Q: What does BEEF-vdW give for a (010)-oriented surface of Ta2Nb3Ru (space group No. 65) (6.8 Å film)?
A: The work function φ is 4.66 eV.

Task: estimate the DFT-r2SCAN result for Cu3AgCd2Si2S4Te4 (space group No. 5).
Answer: conduction-band effective mass 0.18 m_0